Formula	Space group	Method	Density of states within about 0.4 eV of the Fermi level [states/eV per atom]	Spin polarisation near the Fermi level [%]	Largest spin moment on one atom [μB]
YMnNi₄	F4̄3m, no. 216	r2SCAN meta-GGA	0.722	-50.64	4.141